First-principles data

Q: What does r²SCAN give for the (010) surface of BiInAg (Imm2, orthorhombic) (4.2 Å film)?
A: The WF is 4.44 eV.

Q: What does LDA give for the (100) surface of WGeSi (Cmcm) (9.2 Å film)?
A: The WF is 4.66 eV.